Compound; Symmetry; System; Functional; Remark; Result
AlInN₂; I4̄2d; point defect v_Al[0], 32-atom supercell; PBE; -; net spin magnetic moment per cell 3 μ_B
AlN (aluminum nitride); -; point defect Cd_Al, 1 of 36 replaced; PBEsol; -; "net spin magnetic moment per cell 1 μ_B; maximum site-projected spin moment 0.142 μ_B"
W₂SSe₃; P3̄m1; point defect W_Se[0] (site 1 of 3), 36-atom supercell; rev-vdW-DF2; doubtful; net spin magnetic moment per cell 2 μ_B
GaIn₃O₆; R3; point defect Pb_Ga, 1 of 4 replaced; r²SCAN+D3(BJ); doubtful; "net spin magnetic moment per cell 0.481 μ_B; maximum site-projected spin moment 0.093 μ_B"
TiGeSi2O8; Immm; P substituting for O (next to 2 Si and 1 Ti), 1 in 24; PBEsol; -; "net spin magnetic moment per cell 1.074 μ_B; maximum site-projected spin moment 0.342 μ_B"
Ti₃ZrO₈; C222; point defect Ta_Ti (site 2 of 2), dopant: Ta, 16.7%; PBEsol0; doubtful; "net spin magnetic moment per cell 0.333 μ_B; maximum site-projected spin moment 0.143 μ_B"
Al₃YO₆; C2/m; point defect v_Al[0] (6-fold site), 30-atom supercell; LDA; -; "net spin magnetic moment per cell 2.999 μ_B; maximum site-projected spin moment 0.335 μ_B"
Ca₂BaSb₂; P3̄m1; point defect v_Ca[0], 30-atom supercell; PBEsol; doubtful: the moment doesn't fit the electron count, so bands are partly filled on this k-mesh; "net spin magnetic moment per cell 1.704 μ_B; maximum site-projected spin moment 0.289 μ_B"
Sn3SiO8; Cmmm; neutral Sn vacancy (site 1 of 2), 24-atom cell; r2SCAN; -; "net spin magnetic moment per cell 4 μ_B; maximum site-projected spin moment 0.643 μ_B"
Mo₂S₃Se; P3̄m1; point defect v_Mo[0] (next to 6 S), 36-atom supercell; rSCAN; doubtful: the moment doesn't fit the electron count, so bands are partly filled on this k-mesh; "net spin magnetic moment per cell 0.970 μ_B; maximum site-projected spin moment 0.123 μ_B"
BN (boron nitride); P6̄m2; point defect v_B[0] (site 2 of 2), 36-atom supercell; LDA; doubtful: the moment doesn't fit the electron count, so bands are partly filled on this k-mesh; "net spin magnetic moment per cell 0.741 μ_B; maximum site-projected spin moment 0.112 μ_B"
LiC; Immm; point defect v_Li[0], 32-atom supercell; r2SCAN; -; "net spin magnetic moment per cell 1 μ_B; maximum site-projected spin moment 0.091 μ_B"
ilmenite-type MgGeO3; R-3; Ag substituting for Mg, 1 in 8; PBE; -; "net spin magnetic moment per cell 1 μ_B; maximum site-projected spin moment 0.402 μ_B"
Mg3B2O6; Pnnm; neutral B vacancy, 44-atom cell; PBEsol; -; net spin magnetic moment per cell 2.999 μ_B
alpha-bismuth ferrite; -; point defect Ti_Fe, 1 of 6 replaced; RPBE; doubtful: the moment doesn't fit the electron count, so bands are partly filled on this k-mesh; "net spin magnetic moment per cell 4.299 μ_B; maximum site-projected spin moment 3.809 μ_B"
thortveitite-type manganese pyrovanadate; -; point defect Va_O[0] (4-fold site), 33-atom supercell; PBE; -; "net spin magnetic moment per cell 32 μ_B; maximum site-projected spin moment 3.808 μ_B"
GaIn₅P₃As₃; P3m1; point defect Ge_In (site 4 of 5), 1 of 20 replaced; LDA; doubtful; "net spin magnetic moment per cell 0.323 μ_B; maximum site-projected spin moment 0.037 μ_B"
AlGaN₂; P3m1; point defect Pb_Ga (site 1 of 2), 1 of 8 replaced; r2SCAN; doubtful: the moment doesn't fit the electron count, so bands are partly filled on this k-mesh; "net spin magnetic moment per cell 0.875 μ_B; maximum site-projected spin moment 0.215 μ_B"
PbSb2O6-type calcium metaantimonate; -; point defect N_O, dopant: N, 16.7%; LDA; -; "net spin magnetic moment per cell 1 μ_B; maximum site-projected spin moment 0.623 μ_B"
Ga₃In₂P₂As₃; Cm; point defect v_Ga[0] (next to 2 As and 2 P), 30-atom supercell; PBE; doubtful; "net spin magnetic moment per cell 0.211 μ_B; maximum site-projected spin moment 0.046 μ_B"
Mo₃WS₃Te₅; P1; point defect F_S (site 3 of 3), 1 of 6 replaced; HSE06; -; "net spin magnetic moment per cell 1 μ_B; maximum site-projected spin moment 0.939 μ_B"
MgNa₆O₄; P6₃mc; point defect N_O (6-fold site), 1 of 16 replaced; PBE; -; "net spin magnetic moment per cell 1 μ_B; maximum site-projected spin moment 0.619 μ_B"
PdLi₂P₂O₇; Imma; point defect F_O (site 2 of 3), 1 of 14 replaced; PBE; -; "net spin magnetic moment per cell 1 μ_B; maximum site-projected spin moment 0.621 μ_B"
Be₈SbTe₇; Fmm2; dopants on nearby sites; PBE+D3(BJ); -; "net spin magnetic moment per cell 0.000 μ_B; maximum site-projected spin moment 0.000 μ_B"
HfSi₃O₈; C2/m; point defect N_O (site 1 of 3), dopant: N, 6.25%; PBEsol; -; "net spin magnetic moment per cell 1 μ_B; maximum site-projected spin moment 0.604 μ_B"
Na₃K₃B₂S₆; P1̄; point defect B_S[0] (site 1 of 3), 28-atom supercell; PBE; -; "net spin magnetic moment per cell 1 μ_B; maximum site-projected spin moment 0.517 μ_B"
Cd₄SSeTe₂; Pm; point defect Sb_S, 1 of 4 replaced; HSE06; doubtful; net spin magnetic moment per cell 1 μ_B
Na2Li4CdCl8; I4/mmm; neutral F interstitial, 30-atom cell; PBE; doubtful; "net spin magnetic moment per cell 0.333 μ_B; maximum site-projected spin moment 0.124 μ_B"
cubic barium stannate; Pm3̄m; point defect Tl_Ba, 1 of 8 replaced; r2SCAN; -; "net spin magnetic moment per cell 1 μ_B; maximum site-projected spin moment 0.349 μ_B"
SnTiO₄; F4̄3m; point defect Al_Ti, 1 of 4 replaced; PBEsol; -; "net spin magnetic moment per cell 1 μ_B; maximum site-projected spin moment 0.162 μ_B"
Cu₂SrO₂; I4₁/amd; point defect N_O, dopant: N, 25%; PBEsol+D3(BJ); doubtful: the moment doesn't fit the electron count, so bands are partly filled on this k-mesh; "net spin magnetic moment per cell 0.754 μ_B; maximum site-projected spin moment 0.155 μ_B"
beta-silicon nitride; -; point defect C_N (site 2 of 2), 1 of 16 replaced; PBEsol; -; "net spin magnetic moment per cell 0.999 μ_B; maximum site-projected spin moment 0.343 μ_B"